First-principles data

RuO4 adsorbed on a full inhibitor layer of HCOOH (bound by HCOOH + OH* → CHO2* + H2O; 4.1 per nm²) on amorphous SiO2 with 4.1 OH per nm² (1.45 nm² cell) was studied in transition-state theory on HSE06-D3(BJ)//r²SCAN+rVV10 (remark: not checked against measurements; one patch of a glass that a learned potential made; the slab has a lower form; with estimated vibrations), where its Arrhenius activation energy of molecular desorption (250 °C) equals 0.58 eV, its log10 of the rate constant of molecular desorption in s⁻¹ (150 °C) equals 8.4, its log10 of the rate constant of molecular desorption in s⁻¹ (250 °C) equals 9.8 and its log10 of the rate constant of molecular desorption in s⁻¹ (350 °C) equals 10.7. A nearest-neighbor Ga$_{In}$–V$_{In}$ pair in c-indium oxide (in the lowest form on its migration path) was studied in PBEsol (remark: a rival form or path lies close; not checked against measurements), where its lowest principal value of the elastic dipole (positive if it expands the crystal) (charge -3, Fermi level at the valence band top) equals -5.6 eV, its middle principal value of the elastic dipole (positive if it expands the crystal) (charge -3, Fermi level at the valence band top) equals -1.5 eV and its highest principal value of the elastic dipole (positive if it expands the crystal) (charge -3, Fermi level at the valence band top) equals -1.1 eV. Within r²SCAN ΔSCF, Se$_{N}$ in aluminum nitride (AlN) (charge +1, atom: Al with 3 N at 1.86 Å and 1 Se at 2.34 Å, 2.3 Å from the defect) (remark: such values missed their lab check, which had only other elements) is found to have a core-level Al 2p binding-energy shift (relative to the perfect crystal) of 0.67 eV, an initial-state part of the Al 2p shift (relative to the perfect crystal) of 0.80 eV and a final-state (screening) part of the Al 2p shift (relative to the perfect crystal) of -0.13 eV. Mg_W in W(110) (site depth 2.2 Å) was studied in RPBE on rescaled rev-vdW-DF2 geometries (remark: the same calculation in rev-vdW-DF2 missed its lab check on pure metals), where its substitution energy (Mg taken from solid Mg, W returned to solid W) equals 1.34 eV and its segregation energy (from the like site 4.4 Å deep, negative if this site is favored) equals 0.11 eV. The reaction Hf(acnac)* + 3 F* → Hf vacancy + HfF3(acnac)(g) (acnac = 4-iminopent-2-en-2-olate) at a top Hf atom (originally bonded to already come out onto the surface, 6.3 Å from its site, and has 6 F) on m-HfO$_{2}$($\bar{1}$11) fluorinated to 18.3 F per nm² (in a rebuilt form of the surface, 1.31 nm² cell) was studied in HSE06-D3(BJ)//r²SCAN+rVV10 (remark: not checked against measurements; the surface has many rebuilt forms, and lower ones may exist; the surface is metastable, as it has a lower form), where its desorption energy of the etch product equals 3.19 eV. orthorhombic LaPd (Cmcm, No. 63) (r2SCAN structure, axes a < c < b) was studied in HSE06, where its ballistic conductance per area (across the (001) plane) equals 0.691 ×10¹⁵ S/m², its ballistic conductance per area (across the (100) plane) equals 0.520 ×10¹⁵ S/m², its ballistic conductance per area (across the (010) plane) equals 0.474 ×10¹⁵ S/m², its ballistic conductance per area (across the (110) plane) equals 0.533 ×10¹⁵ S/m², its ballistic conductance per area (across the (101) plane) equals 0.645 ×10¹⁵ S/m² and its ballistic conductance per area (across the (011) plane) equals 0.656 ×10¹⁵ S/m². one Pt atom on free-standing pristine monolayer InSe was studied in r²SCAN+rVV10 (remark: not checked against measurements), where its barrier to pass through the sheet from its deepest site equals 2.05 eV. the gas-phase dissociative electron attachment e⁻ + NiFCl → NiCl⁻ + F was studied in ωB97M-V//ωB97X-D3(BJ) (remark: not checked against measurements; a ground state's spin is unsure), where its thermochemical threshold energy at 0 K equals 3.27 eV.